SnCu (No. 63) by WC (remark: doubtful: it includes the strain energy of another functional's geometry) -> total energy with respect to the P63/mmc structure 59.61 meV/atom